Compound	Space group	System	Theory	Remark	Result
AsTe	Fm-3m	-	PBEsol + spin-orbit coupling	-	electron phonon coupling lambda 0.92; three lowest branches share of lambda 46 %; superconducting temperature 6.7 K; superconducting temperature anisotropic 6.8 K; superconducting temperature by McMillan's formula 6.7 K; superconducting temperature by Allen and Dynes formula 7.0 K
ordered CdTe0.75Se0.25	Pmm2	free carriers (electrons)	r2SCAN + spin-orbit coupling	-	Seebeck coefficient at 600 K (doping 1e+18 per cm³) -284 μV/K; Seebeck coefficient at 600 K (doping 1e+19 per cm³) -120 μV/K
antiperovskite Y3AlC	-	free carriers (electrons)	HSE06 + spin-orbit coupling	-	Seebeck coefficient at 600 K (doping 1e+18 per cm³) -30 μV/K; Seebeck coefficient at 600 K (doping 1e+19 per cm³) -32 μV/K; Seebeck coefficient at 600 K (doping 1e+20 per cm³) -45 μV/K; Seebeck coefficient at 600 K (doping 1e+21 per cm³) -52 μV/K
Pt3Si	C2/m	electrons	r2SCAN + spin-orbit coupling	The undoped crystal's own electrons and holes change the coefficient by 10 μV/K or more up to 10²¹ per cm³ at 300 K, up to 10²¹ at 600 K and up to 10²¹ at 900 K, and the second set's often at heavier doping and lower temperature too. Those values, of which some even have their sign reversed, hang on the overlap, and on giving electrons and holes the same relaxation time	Seebeck coefficient at 600 K (doping 1e+18 per cm³) 13 μV/K; Seebeck coefficient at 600 K (doping 1e+19 per cm³) 12 μV/K; Seebeck coefficient at 600 K (doping 1e+20 per cm³) 8 μV/K; Seebeck coefficient at 600 K (doping 1e+21 per cm³) -30 μV/K